Simulation summary

Crystal & Symmetry & System & Theory & Total magnetic moment of the 2-atom cell at 0% mean linear strain [μ_B] & Total magnetic moment of the 2-atom cell at 0.8% mean linear strain [μ_B] & Total magnetic moment of the 2-atom cell at 2% mean linear strain [μ_B] & Total magnetic moment of the 2-atom cell at 4% mean linear strain [μ_B] & Total magnetic moment of the 2-atom cell at 6% mean linear strain [μ_B] \\
\hline
hexagonal cobalt metal & No. 194 & under hydrostatic tension & GGA-PBEsol & 3.14 & 3.18 & 3.23 & 3.32 & 3.4 \\